Simulation summary

crystal & space group & theory & result \\
\hline
Sr3MgPtO6 & R-3c & r²SCAN & distance to the next valence band 0.10 eV \\
MgHgCd2S4 & I-42m & r2SCAN+rVV10 & electrons per atom (filled shells, Hg 5d) 10; band centre from the valence band top (filled shells, Hg 5d) -5.92 eV; electrons per atom (filled shells, Cd 4d) 10; band centre from the valence band top (filled shells, Cd 4d) -7.49 eV; electrons per atom (filled shells, S 3p) 5.2; band centre from the valence band top (filled shells, S 3p) -1.98 eV \\
Ba$_4$TeI$_4$ & C2/m & r2SCAN+rVV10 & permittivity at 633 nm (ε1) 1.1; permittivity at 633 nm (ε2) 0.64 \\
CeMoO4Cl & P21/c & r2SCAN+U & energy above hull 0.0 meV/atom; density 5.03 g/cm³ \\
InAu$_3$Mg$_2$La$_3$ & Amm2 & r²SCAN & colour CIELAB (L*) 82; colour CIELAB (a*) -1; colour CIELAB (b*) 6; colour CIELAB (C*) 6 \\
Ti$_5$S$_8$ & C2/m & HSE & calculated least direct gap 0.38 eV \\
Ru$_4$Bi$_3$CaO$_{14}$ & C2 & r²SCAN & states at the Fermi level 0.21 per eV per atom \\
La2Au5Zn5 & Pmmm & r²SCAN & resistivity times mean free path along worst axis 16.5 ×10⁻¹⁶ Ω m² \\
NaRbCsCl$_3$ & P2$_1$/m & r2SCAN+rVV10 shifted to the HSE06 gap & onset of direct absorption at 1 per μm 6.18 eV; calculated onset above band gap 0.18 eV; onset of direct absorption at 10 per μm 7.12 eV; direct absorption at 589 nm 0.00 per μm; efficiency of an ideal solar cell 0.5 μm thick by direct absorption 0.0 % \\
V$_3$HfB$_4$ & Pmm2 & r²SCAN & unscreened plasma energy of free electrons 3.27 eV; least unscreened plasma energy over polarisations 2.44 eV; lowest plasmon 22.55 eV; sunlight absorbed by an opaque piece 45 %; daylight through a 10 nm film 24 %; width of hyperbolic range 0.00 eV \\
NpInNaCl$_6$ & P$\bar{3}$1c & r2SCAN+U & field gradient Vzz (Na) 0.134 ×10²¹ V/m²; field gradient's asymmetry (Na) 0.00; quadrupole coupling size (Na) 0.336 MHz; highest NQR line (Na) 0.168 MHz; field gradient Vzz (In) -0.32 ×10²¹ V/m²; field gradient's asymmetry (In) 0.00 \\
K$_2$PuO$_6$ & C2/m & HSE & calculated band gap 2.6 eV \\